DFT results

F diffusion in fcc Rh (bulk) was studied in RPBE (remark: the same calculation in r2SCAN missed its lab check), where its activation energy including any defect formation equals 2.32 eV.